DFT results

formula	space group	system	theory	remark	result
Cu3Ta2O8	P-1	-	HSE	not the ground state	elastic Debye temperature θ_D 414.8 K
Ti2InN MAX phase	-	substitutional hafnium impurity at the titanium site, 1-in-16 replacement	r²SCAN+SOC	doubtful: it includes the strain energy of another functional's geometry	energy of substitution 0.32 eV